{"compound": "PdCoSi2", "space_group": "P21", "method": "DFT (r2SCAN)", "Pd-site bond length averaged over the 13 nearest neighbours [Å]": 2.657}